crystal, symmetry, system, theory, remark, result, observed
tetragonal BaMoO4, -, "Rh on the Mo site, 1 in 4", HISS, doubtful, calculated maximum bandgap in the neighbourhood of the Fermi energy 2.336 eV, "undoped BaMoO4 (scheelite, I41/a): optical gap = 4.47 eV (powder, ball-milled 30 min at 850 rpm, crystallite size 27 nm, UV-Vis absorption)"
tetragonal ZrNi5Al4, P4/mmm, "(110) slab, 8.2 Å film", HISS, doubtful: it includes the strain energy of another functional's geometry, surface formation energy 1.74 J m-2, -
Sc5SbTe4, I4/m, -, HSE06, doubtful: it includes the strain energy of another functional's geometry, ΔEf -1.24 eV per atom, -
orthorhombic Ti2Ru3Ir3Al4, Imm2, "neutral Al antisite on the Ru site (site 2 of 3), 24-atom cell", BEEF-vdW, -, DOS within ~0.4 eV of EF 0.224 states/eV per atom, -
YIr2P2, -, "(100) film, about 8 Å thick (on the ordered crystal's own axes), with Rh for the outermost Ir", HISS, -, E_vac − EF 4.31 eV, -
monoclinic KHTeOF4, P2_1, "neutral vacant F site (site 3 of 4), 32-atom cell", HSE06, -, calculated maximum bandgap in the neighbourhood of the Fermi energy 3.111 eV; calculated electronic gap between occupied and empty levels 2.223 eV; net spin magnetic moment per cell 1 μ_B, -
trigonal Zr3SSe5, P3m1, "neutral O interstitial, 36-atom cell", LDA, -, calculated electronic gap between occupied and empty levels 0.023 eV, -
orthorhombic Sc3Cu2Ga3, Cmcm, "Hf on the Sc site (next to 4 Cu, 7 Ga and 4 Sc), 1 in 18", r²SCAN, -, energy of substitution 0.37 eV, -
cubic ordered Sr0.125Ca0.875, Fm-3m, "K on the Sr site, 1 in 4", MACE-MPA-0 (machine-learned potential), -, energy of substitution 0.56 eV, -
monoclinic Co2Ni8Zn, C2/m, "(100) slab, 6.1 Å film", PBEsol, -, surface formation energy 3.04 J m-2, -
tetragonal HfSb2, I4/mcm, -, r²SCAN, -, DOS within ~0.2 eV of EF 0.213 states/eV per atom, -
monoclinic KPO2H2, C2/c, "neutral vacant H site, 24-atom cell", r²SCAN, -, net spin magnetic moment per cell 1 μ_B, -
monoclinic HfSn3S7Se, Cm, "As on the S site (site 5 of 7), 1 in 14", r2SCAN+D3(BJ), -, net spin magnetic moment per cell 1 μ_B; largest single-site spin moment (m_max) 0.433 μ_B, -
CaNi3Si2, P6/mmm, "Zr substituting for Ca, 1 in 6", r2SCAN+rVV10, -, DOS within ~0.4 eV of EF 0.549 states/eV per atom, -
Co2Ni, I41/amd, "(001) surface, 10.3 Å film", HSE06, -, E_vac − EF 4.42 eV, -
hexagonal perovskite BaNiO3, -, -, HISS, -, calculated maximum bandgap in the neighbourhood of the Fermi energy 3.806 eV; calculated electronic gap between occupied and empty levels 3.806 eV, -